DFT results

1. ScRhGa₂ in No. 63: r²SCAN ρ 7.23 g/cm^3, energy relative to the most stable decomposition products 25 meV/atom, cohesion energy 4.60 eV atom⁻¹, DOS(E_F) 0.57 per eV per atom
2. KYSn in No. 62: GGA-PBE ρ 3.80 g/cm^3, cohesion energy 3.09 eV atom⁻¹
3. K₂CeGa₆ in No. 166: r²SCAN ρ 4.51 g/cm^3, energy relative to the most stable decomposition products 150 meV/atom, cohesion energy 2.78 eV atom⁻¹, DOS(E_F) 0.43 per eV per atom
4. ReCoB in No. 62: GGA-PBE ρ 14.19 g/cm^3, energy relative to the most stable decomposition products 2 meV/atom, cohesion energy 6.65 eV atom⁻¹, DOS(E_F) 0.67 per eV per atom
5. La₃Pd₄Ge₄ in No. 71: r²SCAN ρ 8.00 g/cm^3, energy relative to the most stable decomposition products -4 meV/atom, cohesion energy 4.94 eV atom⁻¹, DOS(E_F) 0.64 per eV per atom
6. RbZnAuS₂ in No. 67: r2SCAN+rVV10 ρ 5.62 g/cm^3, energy relative to the most stable decomposition products 9 meV/atom, cohesion energy 3.39 eV atom⁻¹
7. hetaerolite (ZnMn₂O₄): GGA-PBE ρ 5.12 g/cm^3, energy relative to the most stable decomposition products -16 meV/atom, cohesion energy 4.67 eV atom⁻¹ [expt.: density 5.18 g/cm³ (hetaerolite)]
8. KTiSe₂ in No. 166: r²SCAN ρ 4.22 g/cm^3, energy relative to the most stable decomposition products 27 meV/atom, cohesion energy 4.07 eV atom⁻¹, DOS(E_F) 0.31 per eV per atom
9. Zr₄GeSi in No. 129: r²SCAN ρ 6.47 g/cm^3, energy relative to the most stable decomposition products 101 meV/atom, cohesion energy 5.93 eV atom⁻¹, DOS(E_F) 0.55 per eV per atom
10. MnAlSi in F222: GGA-PBE ρ 4.97 g/cm^3, cohesion energy 4.30 eV atom⁻¹
11. KBrO₃ in No. 160: r²SCAN ρ 2.94 g/cm^3, energy relative to the most stable decomposition products 259 meV/atom, cohesion energy 2.69 eV atom⁻¹ [expt.: density 3270 kg/m³ (291 K)]
12. CuAl in No. 187: r²SCAN ρ 5.66 g/cm^3, energy relative to the most stable decomposition products 101 meV/atom, cohesion energy 3.88 eV atom⁻¹, DOS(E_F) 0.21 per eV per atom [expt.: CuAl (η, C2/m): density 5.31 g/cm³]